Calculated properties

Calculations on an O vacancy in amorphous InGaZnO4 of low density (5.24 g/cm³) (mean over samples) with HSE06 (relaxed in HSE06) + transition-state theory with r²SCAN prefactors (remark: a learned potential made the glass; not checked against measurements) yield a log10 D (cm²/s) at 100 °C, q = +2 of -23.5, a log10 D (cm²/s) at 200 °C, q = +2 of -18.7, a log10 D (cm²/s) at 300 °C, q = +2 of -15.6 and a log10 D (cm²/s) at 400 °C, q = +2 of -13.5.